First-principles data

## KPb2NpCl8 [P2/m, monoclinic]
r2SCAN+rVV10 results
electron effective mass along b: 5.0 m_e
electron effective mass along a direction 23° from [101]: 13 m_e
electron effective mass along a direction 19° from [10−1]: 20 m_e

## Ba9Sn3N2 [P-3m1, trigonal]
DFT-r2SCAN results
average Bader charge of Ba: 1.12 e
average Bader charge of Sn: -2.18 e
average Bader charge of N: -1.78 e

## Sc2CoSn2 [I41/amd]
DFT-r2SCAN results
total magnetic moment per atom: 0.20 μB per atom

## SrIrO4 [Cmc21]
DFT-r2SCAN results
density-of-states mass of conduction electrons: 1.8 m_e
effective conduction band density of states (300 K): 6.1e+19 cm⁻³
energy distance to the next-lowest conduction band with the same spin orientation: 0.00 eV
m_h: 2.4 m_e
m_h* (DOS): 7.1 m_e
valence band effective density of states N_v at 300 K: 4.8e+20 cm⁻³